With r2SCAN, we obtain for the (10-17) surface of FeInO3 (R32) (remark: may be polar) a surface energy σ of 1.34 J m-2. With r2SCAN+rVV10, we obtain for the (0001) surface plane of gamma-GaSe (R3m, No. 160) a surface energy σ of 0.13 J m-2. With r2SCAN+rVV10, we obtain for the (100) surface plane of Co3Mn4SiO13(OH)3 (P1, No. 1) a surface energy σ of 1.55 J m-2. Calculations on the (10-14) surface plane of Mn2Co4Si (R-3m, No. 166) with r2SCAN yield a surface energy σ of 2.10 J m-2. With r2SCAN, we obtain for the (110) surface plane of TeO3 (Fd-3m, No. 227) (remark: may be polar) a surface energy σ of 1.00 J m-2. With r2SCAN, we obtain for the (01-15) surface plane of Pt2Al3Si (R3m, No. 160) a surface energy σ of 1.45 J m-2. With r2SCAN, we obtain for the (212) surface plane of CaBe(CO3)2 (P-42_1m, No. 113) a surface energy σ of 0.50 J m-2. With r2SCAN, we obtain for the (100) surface plane of Li2CuNbS4 (I-4, No. 82) a surface energy σ of 0.41 J m-2. Calculations on the (112) surface plane of monoclinic TlGaSe2 with r2SCAN+rVV10 (remark: perhaps lowered by a distortion) yield a surface energy σ of 0.38 J m-2. Calculations on the (10-11) surface plane of Ti2VGa (P-6m2, No. 187) with r2SCAN yield a surface energy σ of 2.09 J m-2. Calculations on the (01-12) surface plane of LaNiO3 (R-3c, No. 167) with r2SCAN yield a surface energy σ of 1.68 J m-2. With r2SCAN, we obtain for the (321) surface of Ti3Sn (Pm-3n) a surface energy σ of 1.82 J m-2. With r2SCAN, we obtain for the (111) surface of FePd6Au (Fm-3m) a surface energy σ of 1.43 J m-2. Calculations on the (11-20) surface plane of TiCo2Be (R-3m, No. 166) with r2SCAN yield a surface energy σ of 2.48 J m-2. Calculations on the (11-22) surface plane of Hf3TaFe8 (P3m1, No. 156) with r2SCAN yield a surface energy σ of 2.63 J m-2. Calculations on the (113) surface of LiBSe2O8 (P-4) with r2SCAN (remark: may be polar) yield a surface energy σ of 0.48 J m-2. With r2SCAN, we obtain for the (110) surface plane of RbAu (Fm-3m, No. 225) a surface energy σ of 0.19 J m-2. Calculations on the (201) surface of V5Rh3 (P-4m2) with r2SCAN yield a surface energy σ of 2.67 J m-2. Calculations on the (013) surface of C13Sb2H2Br6 (P-1) with r2SCAN+rVV10 yield a surface energy σ of 0.15 J m-2. Calculations on the (011) surface of ZnGa2S4 (Imma) with r2SCAN (remark: may be polar) yield a surface energy σ of 0.80 J m-2. Calculations on the (331) surface plane of Cd2Ta2O7 (Fd-3m, No. 227) with r2SCAN yield a surface energy σ of 1.43 J m-2. With r2SCAN, we obtain for the (100) surface plane of Mn5CoGe2 (Amm2, No. 38) a surface energy σ of 1.35 J m-2. Calculations on the (105) surface plane of Mn5GeB2 (I4/mcm, No. 140) with r2SCAN yield a surface energy σ of 1.88 J m-2. With r2SCAN, we obtain for the (10-11) surface plane of Mg19SiN10S2 (P6_3/mmc, No. 194) (remark: may be polar) a surface energy σ of 1.40 J m-2.